{"compound": "β-vanadia", "system": "Ge_{O} center (site 5 of 5), 1 out of 20", "method": "HSE06+D3(BJ)", "remark": "doubtful: it includes the strain energy of another functional's geometry", "substitution energy [eV]": 1.92}
{"compound": "CdIn₂S₂Se₂", "space_group": "C2, no. 5", "system": "Cl_{S} center, 1 out of 10", "method": "r²SCAN+D3(BJ)", "substitution energy [eV]": 0.74}
{"compound": "beta-zinc diphosphide", "space_group": "P2₁/c, no. 14", "system": "In_{Zn} center (site 1 of 2), 1 out of 8", "method": "r2SCAN meta-GGA", "substitution energy [eV]": 1.31}
{"compound": "ZrCo₂BSi", "space_group": "I4mm, no. 107", "system": "Al_{B} center, 1 out of 5", "method": "r2SCAN meta-GGA", "substitution energy [eV]": 1.09}